DFT results

cubic N2H8ReCl6 (Fm-3m, no. 225) by r2SCAN+rVV10 -> atomic volume 13.7 Å^3/atom
cubic AuLi (F-43m, no. 216) by DFT-PBE -> theoretical density 6.52 g cm⁻³, cohesion energy 2.41 eV atom⁻¹
hexagonal MnNaCl3 (P6322, no. 182) by r2SCAN+U -> net magnetic moment μ 0.00 Bohr magnetons per atom
BaUF6 (C2) by DFT-r2SCAN -> ΔEf -4.12 eV atom⁻¹
rhombohedral Ru2Cs3Cl9 (R3m, no. 160) by r2SCAN+rVV10 -> theoretical density 3.99 g cm⁻³, energy above the lowest-energy combination of other phases 8 meV atom⁻¹, cohesion energy 3.53 eV atom⁻¹
tetragonal U3K2O9 (P4mm, no. 99) by r2SCAN+U -> atomic volume 16.6 Å^3/atom
hexagonal VCr2Se3 (P63/mcm, no. 193) by DFT-r2SCAN -> current spin polarization along the optimal direction 0.0 %, largest altermagnetic band splitting 0.31 eV, avg. altermagnetic splitting ΔE_avg 0.033 eV, E(lowest non-altermagnetic order) − E(lowest altermagnetic order) 12.2 meV per magnetic atom
orthorhombic AlIrHf (Pnma, no. 62) by DFT-r2SCAN -> atomic volume 17.0 Å^3/atom
tetragonal TiSr2SiN4 (I-4, no. 82) by DFT-HSE06 -> atomic volume 14.4 Å^3/atom
orthorhombic PbCaO3 by DFT-r2SCAN -> theoretical bandgap energy 1.22 eV
monoclinic HgAgNaCl5 (Cc, no. 9) by r2SCAN+rVV10 -> theoretical bandgap energy 0.34 eV
trigonal LuNa3Sb2 (P-3m1, no. 164) by DFT-r2SCAN -> net magnetic moment μ 0.00 Bohr magnetons per atom
Li2ZnO2 (P3221) by DFT-r2SCAN -> ΔEf -1.80 eV atom⁻¹
monoclinic BeBaGeO4 (Cm, no. 8) by DFT-HSE06 -> theoretical direct band gap 5.88 eV
MnPO3F (P63mc), compare: mixture by RPBE -> volume calculated with the RPBE functional 13.19 Å^3/atom, ΔEf (RPBE) -1.982 eV atom⁻¹, maximum atomic moment m_max at the RPBE level 4.29 μ_B
rhombohedral NdNaS2 (R-3m, no. 166) by r2SCAN+rVV10 (remark: 4f levels left out) -> theoretical bandgap energy 2.46 eV